Computed values

compound; symmetry; system; theory; remark; result
hydroxylated MgO(111), with 13.1 bridging OH per nm²; -; band of the symmetric Hf-N stretch of N bonded to two C and Hf (one mode per cell) at the reacting site after the step O-H* + Hf(NMe2)4 → O-Hf(NMe2)3* + HNMe2, cell area 0.9 nm²; GGA-PBEsol; "not checked against measurements; the product may have lower forms; less sure, as it couples to atoms that were held; rough, from few k-points"; infrared intensity (per cell, summed over both in-plane directions) 47 km/mol
GaSb; F-43m; Ga recoil, primary knock-on atom with 4 bonds to Sb, initial kinetic energy 6.91 eV, directed along [0.34 0.92 -1], 49° from head-on with a bonded neighbor, aimed 1.1 Å wide of the Ga atom 4.2 Å ahead, one 144-atom simulation at 0 K; r²SCAN molecular dynamics; -; kinetic energy of the struck atom (at 655.11 fs) 0.04 eV
wurtzite AlN; P63mc; Be on Al's site next to Mg on Al's site, charge 0, spin 1, about C1 symmetry, nucleus: Al with 4 N at 1.83 to 1.89 Å, 1.89 Å from the atom with the most spin; HSE; the isotropic part lacks core polarization; "isotropic ²⁷Al hyperfine coupling a -13.3 MHz; axial ²⁷Al hyperfine coupling b (A∥ = a + 2b) 0.39 MHz"
amorphous Ga-Zn-O with Ga:Zn = 5:1; -; "O atom (bonded to 2 Ga and 1 Zn; 3.18 Å from the defect) at an O vacancy holding one H (charge -1; as H on metal; the missing O was bonded to 2 Ga and 1 Zn; nearest metals Ga at 1.4 Å, Ga at 1.8 Å, Zn at 2.8 Å, Ga at 3.2 Å and Ga at 3.3 Å)"; LAK on r²SCAN geometries; "such values missed their lab check; a learned potential made the glass; metals trap two of the electrons"; quadrupole coupling C_Q of ¹⁷O 5.45 MHz
GaN; P63mc; Ga recoil, wurtzite phase, PKA bonded to 4 N, 192 atoms, T = 0 K, launched ~3° off [10-10] and 59° off the vector to a bonded neighbor, aimed to miss the N atom 3.7 Å ahead by 0.6 Å; r²SCAN molecular dynamics; "not checked against measurements; from the kinematics of one head-on collision with a free atom"; "minimum H ion energy to give the threshold recoil (for any lasting damage) 874 eV; minimum He ion energy to give the threshold recoil (for any lasting damage) 239 eV; minimum B ion energy to give the threshold recoil (for any lasting damage) 106 eV; minimum F ion energy to give the threshold recoil (for any lasting damage) 72.9 eV; minimum Ar ion energy to give the threshold recoil (for any lasting damage) 53.0 eV; minimum As ion energy to give the threshold recoil (for any lasting damage) 49.2 eV"
Ge(111), with one H on each top Ge atom, after adsorbing 3.2 HCl per nm²; -; removal of one surface atom as GeH2Cl(g), 1.25 nm² cell; RPBE//r²SCAN+rVV10; "not checked against measurements; a rebuilt layer, which a real surface needn't reach; an upper bound"; removal energy (at the easiest site found, with any ligands taken from the surface) 2.32 eV
Ir-doped Rh(110) (one substitutional Ir in the topmost layer); -; -; rev-vdW-DF2; this method missed its lab check on pure metals; "substitution energy (Ir taken from solid Ir, Rh returned to solid Rh) 0.27 eV; segregation energy (from the like site 5.2 Å deep, negative if this site is favored) 0.33 eV"
Cu; Fm-3m; substitutional Mn-Si pair (both on Cu sites), 108-site cell, d_pair = 2.60 Å, site-to-site distance 2.53 Å, 4 host neighbors in common; r²SCAN; this method missed its lab check on indium's pairs in Cu and Ag; binding energy (positive if they attract) -0.011 eV
amorphous phase of In-Ga-Zn-O with 10:1:1 cation stoichiometry; -; "In atom (bonded to 6 O; 3.86 Å from the defect) at an O vacancy (charge +2; the missing O was bonded to 4 In; nearest metals In at 2.1 Å, In at 2.2 Å, In at 2.5 Å, In at 2.7 Å and In at 3.0 Å)"; r²SCAN; "not checked against measurements; a learned potential made the glass; includes a lasting rearrangement of the glass; without the cell's charged background, about 0.2 eV higher per unit of positive charge; with the core hole its sign may differ"; "initial-state In 1s binding-energy shift (relative to its element's mean in the defect-free film) 0.11 eV; initial-state In 1s binding-energy shift (relative to the same atom without the defect) 0.18 eV"
C substituting for Si close to the interface of SiO2 with the polar 4H-SiC surfaces; -; 1.3 Å into the amorphous SiO2 from interface 1, the Si face, (0001), of 4H-SiC against SiO2, at a site bonded to 4 O, Fermi level at the VBM of 4H-SiC, against graphite and Si; HISS; "one site in one model; not checked against measurements"; formation energy (charge 0) 6.40 eV
4H-SiC; -; P_Si-Vac_Si pair, hexagonal and quasi-cubic Si sites, net spin 3 μB at charge 0 and 2 μB at charge -1, metastable configuration at charge -1; HSE; "the spin is unsure; from an extrapolated curve; such barriers missed their lab check, and real ones can be far lower"; classical capture barrier from the configuration-coordinate curves (electron capture at charge 0) 1.29 eV
β-Si3N4(0001) with 6.0 Si-H and 6.0 NH per nm²; -; Hf atom (bonded to H and 4 Cl) of intact adsorbed HfCl4, at a coverage of 0.67/nm²; r²SCAN+rVV10; -; "bond length Hf-H 2.27 Å; shortest bond length Hf-Cl 2.31 Å; longest bond length Hf-Cl 2.35 Å; height above the adsorbate-free surface's top heavy atom 3.3 Å"